Formula	Symmetry	Method	Magnetization M [Bohr magnetons per atom]
Ag3HfCl8	C222, no. 21	r2SCAN+rVV10	0.03
Sr7CaMn5Ti3O24	Cm	r2SCAN+U	0.07
Sr2NiN2	I4/mmm	r2SCAN meta-GGA	0.00
Co5Si3	P63/mcm	r2SCAN meta-GGA	0.59
Cr5B6	Cmmm, no. 65	r2SCAN meta-GGA	0.00
Sc2CoNi3Si4	P-4m2, no. 115	r2SCAN meta-GGA	0.00
V4Ni2Rh3	C2/m, no. 12	r2SCAN meta-GGA	0.00
InCrO3	R-3, no. 148	r2SCAN+U	0.60
CuZnV2O7	C2, no. 5	r2SCAN meta-GGA	0.09
SnV2Cl6	C2/m, no. 12	r2SCAN+U+rVV10	0.00
PuHF	P4/nmm, no. 129	r2SCAN meta-GGA	1.99
CaCo2O4	I4_1/a, no. 88	r2SCAN+U	0.00
Ce3ZrO7	Cmcm, no. 63	r2SCAN+U	0.18
ScTaCo4	F-43m, no. 216	r2SCAN meta-GGA	0.71
RbEuW2O8	C2/c, no. 15	r2SCAN meta-GGA	0.00
MoPt12Al3	P4/mmm, no. 123	r2SCAN meta-GGA	0.05
CrV3S6	P1	r2SCAN meta-GGA	0.90
Na2Mn(SO4)2	C2/c, no. 15	r2SCAN+U	0.00
Tl2Fe2Br7	Cm	r2SCAN+U+rVV10	0.09
Ce3Tl5	Cmcm, no. 63	r2SCAN meta-GGA	0.00
Rb4TlCu3F12	Im-3m	r2SCAN+U	0.10
La2Co15Cu2	R-3m, no. 166	r2SCAN meta-GGA	1.33
C12H8MnN8	P21	r2SCAN+rVV10	0.00
Bi2CuIrO8	Cmmm	r2SCAN meta-GGA	0.18